LAK on r²SCAN geometries predicts that an O atom (neighbours Ga at 1.81 Å (which has 4 O), In at 2.14 Å (5 O), In at 2.17 Å (4 O); 3.38 Å from the defect) at an O vacancy (charge 0; the missing O was bonded to 3 In; nearest metals In at 1.8 Å, In at 2.0 Å, In at 2.5 Å, Zn at 3.4 Å and Ga at 3.5 Å) in amorphous In-Ga-Zn-O (In:Ga:Zn = 2:3:1) (remark: such values missed their lab check; a learned potential made the glass) has a ¹⁷O quadrupole coupling C_Q (eQV_zz/h) of 3.91 MHz and a quadrupolar asymmetry of 0.47.

PBEsol on HSE06 geometries predicts that the complex formed by gallium on the hafnium site and a vacant oxygen site (GaHf–VO) in HfZrO$_4$ [Pc] (polar orthorhombic phase, Hf and Zr in alternate (001) planes, charge +2, spin 1/2, on the O site with 2 Hf and 1 Zr at a mean 2.11 Å, about C1 symmetry, nucleus: Zr with 7 O at 2.02 to 2.32 Å, 2.32 Å from the atom with the most spin) (remark: the isotropic part is numerically unsure by about 3 MHz; the isotropic part lacks core polarization) has an isotropic component of the ⁹¹Zr hyperfine tensor of 8.17 MHz.

transition-state theory on rev-vdW-DF2//r²SCAN+rVV10 gives the reaction Ge-H* + ZrCl4 → Ge-Cl* + ZrHCl3 (ligand's swap with surface hydrogen) on Ge(100)-(2×1), with one H on each dimer atom (1.28 nm² cell) (remark: not checked against measurements; the products lie above the transition state) a log10(rate/s⁻¹) per free site from the gas at 1 Torr, 100 °C of -8.0, a log10(rate/s⁻¹) per free site from the gas at 1 Torr, 200 °C of -6.1, a log10(rate/s⁻¹) per free site from the gas at 1 Torr, 300 °C of -4.9, a log10(rate/s⁻¹) per free site from the gas at 1 Torr, 400 °C of -3.9, a log10(k/s⁻¹) from the adsorbed state at 100 °C of -2.3 and a log10(k/s⁻¹) from the adsorbed state at 200 °C of 0.8.

HSE06 on r²SCAN geometries gives an In atom (bonded to 6 O; to 5 O without the defect; 3.64 Å from the defect) at interstitial H (charge -1; as H on metal; nearest metals Ga at 1.7 Å, In at 1.9 Å, Ga at 3.0 Å, Ga at 3.3 Å and In at 3.3 Å) in amorphous In-Ga oxide (In:Ga = 1:2) (remark: such values missed their lab check, which had only other elements; a learned potential made the glass; usually not the lowest form at this charge; the sign means little, as η is near 1) a ¹¹⁵In C_Q of 131 MHz.

GGA-PBEsol predicts that the band of the wag of SiH2 bonded to Cl and O (mixed with the scissor of SiH2 bonded to Cl and O; one mode per cell) at the reacting site after the step O-H* + SiH2Cl2 → O-SiH2Cl* + HCl on surface-hydroxylated α-Al$_2$O$_3$(0001) with bridge-bonded OH at an areal density of 15.3 nm⁻² (1.4 nm² cell) (remark: not checked against measurements; the product may have lower forms) has an infrared intensity per cell for polarization perpendicular to the surface of 2.8 km/mol.

PBE0-D3(BJ)/SMD//B3LYP-D4 gives Si-Br bond scission by HF in the halogen-etched Si model cluster Si(SiH$_3$)$_3$-Br in water (6 further explicit waters, etchant at 1 mol/L, associative path) (remark: this method missed its lab check; the change with temperature is unreliable; rough, as its top isn't a saddle) a log10(k$_{Eyring}$/s⁻¹) per bond at 80 °C with 1 mol/L etchant of 5.9.

BEEF-vdW + harmonic transition-state theory on rescaled rev-vdW-DF2 geometries and vibrations predicts that inward hopping of F at the Cu (100) facet (1.7 F atoms/nm², from its most stable site on the surface to that 2.15 to 4.3 Å deep) (remark: not checked against measurements; has an imaginary mode, so a lower structure may lie near; a lower route may have been missed; the saddle leads to a state with a displaced host atom) has a rate constant at 200 °C expressed as log₁₀(k/s⁻¹) of -18.6, a rate constant at 300 °C expressed as log₁₀(k/s⁻¹) of -13.2 and a rate constant at 400 °C expressed as log₁₀(k/s⁻¹) of -9.4.

PBEsol on HSE06 geometries predicts that the complex formed by aluminum on the gallium site and an interstitial fluorine atom (Al$_\text{Ga}$–F$_\text{i}$) in GaN (charge 0, spin 1/2, about Cs symmetry, nucleus: F with 1 Al at 1.72 Å, part of the defect, 2.1 Å from the atom with the most spin) (remark: this charge is never the stable one) has a site spin magnetisation (Voronoi-cell integration) of 0.093 electrons.

r2SCAN meta-GGA predicts that a Zn atom (bonded to 5 O; 2.90 Å from the defect) at interstitial H (charge +1; as a hydroxyl; nearest metals Zn at 2.6 Å, In at 2.6 Å, In at 2.7 Å, Zn at 2.9 Å and Ga at 3.2 Å) in amorphous InGaZnO4 (cooled at 270 K/ps) (remark: such values missed their lab check; a learned potential made the glass; includes a lasting rearrangement of the glass) has a ⁶⁷Zn NMR quadrupolar coupling parameter C_Q of 11.3 MHz and a quadrupolar asymmetry of 0.38.

binary-encounter-Bethe (BEB) theory on G0W0 levels//ωB97X-D3(BJ) predicts that gaseous InBr2 (name: indium dibromide) (remark: not checked against measurements) has an electron energy at the peak of the ionisation cross section of 62 eV.

harmonic transition-state theory on r²SCAN+rVV10//rev-vdW-DF2 predicts that the step in which adsorbed cyclo[CH$_2$CH$_2$CH$_2$CHCH] gives up H to the Si-terminated ZrSi$_2$(021) surface (axes c < a < b), leaving cyclo[CH$_2$CH$_2$CHCHCH]* (remark: the same calculation in rev-vdW-DF2 missed its lab check on barriers) has a log10(k$_f$/s⁻¹) at 200 °C of 1.7, a log10(k$_f$/s⁻¹) at 300 °C of 3.8, a log10(k$_f$/s⁻¹) at 400 °C of 5.2, a log10 k$_b$ (s⁻¹ per site, unit coverages) at 300 °C of 2.9 and a log10 of the probability of reaction per surface impingement from the gas at 300 °C of -1.5.

rev-vdW-DF2 predicts that RuCl2(CO)3* dissociating into RuCl(CO)3* and Cl* on Ru/Si-terminated RuSi (CsCl type) (110) precovered with 6.2 CH3 per square nanometre (A = 0.97 nm²) (remark: this method missed its lab check on clean surfaces' barriers; the surface itself rearranges; the layer rearranges into a higher form than its reference, and a lower one may exist; an adsorbed state may be short-lived; the barrier may be too high, as the path starts above the reactants' lowest state; the saddle has no imaginary mode on a rigid slab) has a transition-state energy relative to the adsorbed reactant of 0.76 eV.

r2SCAN meta-GGA predicts that an O atom (bonded to 4 In; 3.27 Å from the defect) at two interstitial H from a split H2 (charge 0; as one H on metal and a hydroxyl; the metals nearest to either H are In at 1.8 Å, Ga at 2.6 Å, In at 2.7 Å, In at 2.7 Å and In at 2.8 Å) in amorphous ternary oxide containing indium and gallium in a mole ratio of 2 to 1 (remark: not checked against measurements; a learned potential made the glass; with the core hole its sign may differ) has an initial-state O 1s core-level binding energy shift relative to the O average in the defect-free film of -0.35 eV and a defect-induced initial-state shift in the O 1s binding energy of the same atom of 0.14 eV.

r2SCAN meta-GGA gives a Zn atom (bonded to 4 O; 2.86 Å from the defect) at interstitial H (charge -1; as H on metal; nearest metals In at 1.9 Å, In at 2.2 Å, Ga at 2.8 Å, Zn at 2.9 Å and In at 2.9 Å) in amorphous In-Ga-Zn-O (In:Ga:Zn = 3:1:1) (remark: not checked against measurements; a learned potential made the glass; usually not the lowest form at this charge; without the cell's charged background, about 0.2 eV higher per unit of positive charge; with the core hole its sign may differ) an initial-state Zn 1s core-level binding energy shift relative to the Zn average in the defect-free film of 0.00 eV and a defect-induced initial-state shift in the Zn 1s binding energy of the same atom of -0.16 eV.

RPBE on r²SCAN geometries predicts that Sb migration by the vacancy mechanism in NbC [Fm-3m] (on Nb's site, paired with a vacancy of Nb) (remark: the same calculation in r2SCAN missed its lab check; the ideal crystal is unstable in this method) has an extrinsic diffusion activation energy (fixed vacancy concentration) of 4.54 eV.

r²SCAN+rVV10 gives one Ni adatom on the Au(111) surface biaxially compressed by 3% an E(hcp) − E(fcc) of 0.032 eV.

r²SCAN on HSE06 geometries predicts that Rh on In's site in bixbyite In2O3 [Ia-3] (charge +2, spin 1, on the In site with 6 O at a mean 2.18 Å, about Ci symmetry, nucleus: O with 4 In at 2.10 to 2.29 Å, 3.99 Å from the atom with the most spin, mean of 2 alike) (remark: in a test radical the isotropic part was over 25% off the all-electron value) has an isotropic hyperfine parameter a for ¹⁷O of -4.17 MHz and an anisotropic ¹⁷O hyperfine coupling constant b (A∥ = a + 2b) of -1.79 MHz.

PBE0-D3(BJ)//ωB97X-D3(BJ) gives the reactant complex of the gas-phase protolysis TaH3Cp2 + HCl → TaH2Cp2Cl + H2 (singlet) (remark: not checked against measurements) an enthalpy relative to the separated reactants at 298 K of -34.4 kJ mol⁻¹.

PBEsol on HSE06 geometries gives the complex formed by magnesium on the zirconium site and yttrium on the zirconium site (MgZr–YZr) in monoclinic ZrO$_2$ [P2$_1$/c] (charge 0, spin 1/2, about C1 symmetry, nucleus: Mg with 6 O at 1.98 to 2.30 Å, part of the defect, 2.3 Å from the atom with the most spin) (remark: the isotropic part lacks core polarization) an A$_{iso}$(²⁵Mg) of 0.14 MHz and a ²⁵Mg axial hyperfine parameter b (A∥ = a + 2b) of -0.27 MHz.

HISS + transition-state theory with a kT/h prefactor predicts that a dangling bond on a Si atom back-bonded to two Si atoms and one O atom near the HfO$_2$/SiO$_2$/Si(001) interface (model 2) (0.5 Å into the Si from interface 4, the lower (001) face of Si against SiO2, total charge 0, reaction: Si-H → H in one of that atom's back bonds) (remark: one path at one site in one model; the same calculation in HSE06 missed its lab check) has a log10 k$_f$ (k$_f$ in s⁻¹, ZPE-corrected) at 125 °C of -15.0 and a log10 k$_f$ (k$_f$ in s⁻¹, ZPE-corrected) at 400 °C of -3.3.

r2SCAN meta-GGA predicts that a Zn atom (bonded to 4 O at 1.84 to 2.14 Å) in amorphous ternary oxide containing gallium and zinc in a mole ratio of 1 to 2 (defect-free, quenched sample 7) (remark: such values missed their lab check; a learned potential made the glass; the sign means little, as η is near 1) has a ⁶⁷Zn NMR quadrupolar coupling parameter C_Q of 26.4 MHz and a quadrupolar asymmetry of 0.98.

PBEsol ΔSCF on r²SCAN+rVV10 geometries gives an N atom (in C4H13N2Si; bonded to 2 C and Si, and to Zn of the surface) of the adsorbed product of the step SiH(NMe2)3 → SiH(NMe2)2* + NMe2* on unfunctionalized (10-10) face of ZnO in the wurtzite structure (coverage 0.75 per nm²) (remark: not checked against measurements; the product may have lower forms) a N 1s CLS (ref.: N bonded to 2 C and Si in SiH(NMe2)3 gas) of 1.19 eV.

r²SCAN+rVV10 gives the reaction Si-O + NH3 → Si-NH2 + H-O of one molecule with one Si-O bond in vitreous HfSiO$_4$ (at one 1.59 Å bond picked as typical, with the attacked Si bonded to 4 O, and the leaving O to 1 Si and 1 Hf at an angle of 157° to the bond) (remark: a learned potential made the glass; other bonds change too) a zero-point energy correction to the pre-reaction complex energy (relative to the free gas and the empty glass) of 0.13 eV.

PBE0-D3(BJ)//ωB97X-D3(BJ) predicts that HfH(CH$_3$O)$_3$ + AlH$_3$ → HfH$_2$(CH$_3$O)$_2$ + AlH$_2$(CH$_3$O) (gas-phase ligand exchange) (remark: not checked against measurements) has a H(products) − H(reactants) at 298 K of 48.4 kJ mol⁻¹.

harmonic transition-state theory on optB88-vdW//rev-vdW-DF2 predicts that the dissociation of adsorbed CH$_3$OH into adsorbed CH$_3$O and H on CH$_2$CHCH$_2$-precovered Mo(321) (2.7 CH$_2$CHCH$_2$ per nm²) (1.11 nm² cell) (remark: the same calculation in rev-vdW-DF2 missed its lab check on clean surfaces' barriers; the layer rearranges into a higher form than its reference, and a lower one may exist) has a log10 k$_b$ (s⁻¹ per site, unit coverages) at 300 °C of -2.9.

RPBE on rescaled rev-vdW-DF2 geometries predicts that interstitial F in the subsurface region of the Al-terminated γ-TiAl (110) surface (indices of the four-atom cell, the most weakly bound atom of an adsorbed layer of 10.2 F atoms/nm² (7 per cell), with the others left on the surface, most stable site 2.15 to 5 Å deep) (remark: the same calculation in rev-vdW-DF2 missed its lab check on pure metals) has an energy relative to adsorbed F of 2.71 eV.

r2SCAN meta-GGA gives N on O's site near the interface of amorphous HfO2 on amorphous In2O3 (0.6 Å into the amorphous In2O3 from interface 1) (remark: one site in one model; one charge is only metastable; the glass itself may hold the carrier; includes a wider rearrangement of the stack; an unsure charge correction; the same calculation in HSE06 missed its lab check) a Fermi level above the amorphous In$_2$O$_3$ VBM at which charge states +5 and +4 have equal formation energy of 1.64 eV and a Fermi level above the amorphous In$_2$O$_3$ VBM at which charge states +5 and +2 have equal formation energy of 1.40 eV.

r²SCAN on HSE06 geometries gives Ca on Al's site next to Ti on Al's site in wurtzite AlN [P63mc] (charge +1, spin 1/2, about C1 symmetry, nucleus: N with 4 Al at 1.85 to 1.90 Å, 2.79 Å from the atom with the most spin) a C$_Q$(¹⁴N) of 0.10 MHz and a site spin magnetisation (Voronoi-cell integration) of 0.057 electrons.

r²SCAN molecular dynamics gives the recoil ejection of H from the surface of modified H:Si(110), 1 ML H on top Si sites plus 6.4 H per nm² (kick along the outward normal to the H atom, which has 1 H-Si bond to the surface and is outermost, 1.25 nm² cell at 0 K) (remark: this method missed its lab check on differences between elements' cohesive energies) an energy threshold for recoil-induced ejection (E$_{thr}$) of 3.95 eV and a recoil-threshold to frozen-atom-removal energy ratio of 1.03.

r²SCAN on HSE06 geometries predicts that the complex formed by aluminum on the boron site and boron on the nitrogen site (AlB–BN) in hexagonal BN (at the measured lattice, charge +3, spin 1/2, about Cs symmetry, nucleus: N with 3 B at 1.52 Å and 1 Al at 1.98 Å, 4.0 Å from the atom with the most spin) (remark: in a test radical the isotropic part was over 25% off the all-electron value) has a ¹⁴N isotropic hyperfine coupling constant of 10.7 MHz and a dipolar hyperfine coupling T of ¹⁴N (A∥ = A$_{iso}$ + 2T) of 1.09 MHz.

r²SCAN with a full core hole gives an O atom (neighbours Zn at 1.96 Å (which has 4 O), In at 2.18 Å (5 O), In at 2.19 Å (6 O), In at 2.20 Å (5 O); 2.42 Å from the defect) at an O vacancy (charge +2; the missing O was bonded to 2 In and 2 Zn; nearest metals Zn at 2.1 Å, In at 2.4 Å, Zn at 2.5 Å, In at 2.7 Å and In at 3.2 Å) in amorphous ternary oxide containing indium and zinc in a mole ratio of 2 to 1 (1 eV broadening, energy scale calibrated to ZnO's measured peak) (remark: not checked against measurements; a learned potential made the glass) a peak absorption cross section at the oxygen K edge (1st peak out of 3) of 0.84 Mb, an O K-edge absorption cross section at the 2nd of 3 peaks of 0.80 Mb and an O K-edge NEXAFS cross section at the 3rd of 3 maxima of 0.87 Mb.

r2SCAN meta-GGA gives an additional niobium atom in the amorphous Ru$_{72}$B$_{28}$ matrix (relaxed from the largest voids, mean over sites) (remark: not checked against measurements; a learned potential made the glass; other atoms move most in some hops) a solution energy at the saddle point of the lowest-barrier hop, relative to bulk Nb of 2.01 eV.